First-principles data

Compound  Space group  Theory  Remark  Electron effective mass [m_e]
IrSnS  P21/c  GGA-PBEsol  -  1.66
Cd2Hg2SSe3  Pm  HSE  -  0.07
BeZn3SeTe3  Pmm2  GGA-PBEsol  -  0.16
CaMg2CdO4  Cmmm  r²SCAN  -  0.32
MgCdSn2P2As2  P1  DFT-LDA  -  0.05
In3AlSb3As  Cm  r²SCAN  -  0.03
BaCaW2O8  I-4  mTASK  doubtful  3.43
Li2CaGeSe2S2  Fmm2  r²SCAN  -  0.43
Li2ZnGeTe4  I-4  HSE  doubtful  0.60
ZnAlSiN3  P21  HSEsol  -  0.34
Mg2HgSSe2  P3m1  HISS+SOC  -  0.16
calcium selenate (CaSeO4)  I-4  r²SCAN  -  0.81